Simulation summary

PBEsol on HSE06 geometries predicts that Zn on Al's site next to a vacancy of O in alpha-Al2O3 in R-3c (charge +2, spin 1/2, about C1 symmetry, nucleus: O with 3 Al at 1.87 to 2.02 Å and 1 Zn at 2.00 Å, with the most spin) has a ¹⁷O isotropic hyperfine coupling constant of -17.4 MHz, an axial component of the ¹⁷O hyperfine tensor, (A∥ − A_iso)/2 of -25.5 MHz, an electric quadrupole interaction constant eQV_zz/h of O-17 of -3.66 MHz and a Voronoi spin population of the atom of 0.158 electrons.

HSE06 predicts that the Vac_O–Y_Hf center in ordered Hf0.5Zr0.5O2 in Pc (polar orthorhombic phase, Hf and Zr in alternate (001) planes, charge 0, spin 1/2, on the O site with 2 Hf and 1 Zr at a mean 2.11 Å, about C1 symmetry, nucleus: O with 2 Hf at 2.02 to 2.21 Å and 1 Zr at 2.15 Å, 4.05 Å from the atom with the most spin) has a ¹⁷O isotropic hyperfine coupling constant of -8.38 MHz, an axial component of the ¹⁷O hyperfine tensor, (A∥ − A_iso)/2 of -2.21 MHz, an electric quadrupole interaction constant eQV_zz/h of O-17 of 1.68 MHz, a quadrupole asymmetry parameter of 0.48, a Voronoi spin population of the atom of 0.039 electrons and a s-orbital spin population in the atom's PAW sphere of 0.001 electrons.

PBEsol on HSE06 geometries gives the Si_Hf–Mg_Hf center in ferroelectric orthorhombic hafnium dioxide (charge -1, spin 1/2, about C1 symmetry, nucleus: O with 1 Si at 1.75 Å and 1 Hf at 2.44 Å, with the most spin) (remark: this charge is never the stable one; the electron may be partly the host's own) a ¹⁷O isotropic hyperfine coupling constant of -29.4 MHz, an axial component of the ¹⁷O hyperfine tensor, (A∥ − A_iso)/2 of -94.7 MHz, an electric quadrupole interaction constant eQV_zz/h of O-17 of -8.53 MHz and a Voronoi spin population of the atom of 0.613 electrons.

HSE06 gives the Ti_Zr–Hf_Zr center in monoclinic zirconium oxide (charge -1, spin 1/2, about C1 symmetry, nucleus: O with 2 Zr at 2.04 to 2.06 Å and 1 Ti at 2.06 Å, 2.06 Å from the atom with the most spin) a ¹⁷O isotropic hyperfine coupling constant of 2.85 MHz, an axial component of the ¹⁷O hyperfine tensor, (A∥ − A_iso)/2 of -1.10 MHz, an electric quadrupole interaction constant eQV_zz/h of O-17 of -0.54 MHz, a quadrupole asymmetry parameter of 0.83, a Voronoi spin population of the atom of 0.000 electrons and a site-projected net spin of p character (PAW sphere) of -0.006 electrons.

PBEsol on HSE06 geometries predicts that the point defect Pd_Ga in beta-gallia (charge 0, spin 1/2, on the Ga site with 6 O at a mean 2.00 Å, about C1 symmetry, nucleus: O with 2 Ga at 1.84 to 1.95 Å and 1 Pd at 2.02 Å, 2.02 Å from the atom with the most spin) has a ¹⁷O isotropic hyperfine coupling constant of -21.2 MHz, an axial component of the ¹⁷O hyperfine tensor, (A∥ − A_iso)/2 of -5.59 MHz, an electric quadrupole interaction constant eQV_zz/h of O-17 of 6.65 MHz and a Voronoi spin population of the atom of 0.032 electrons.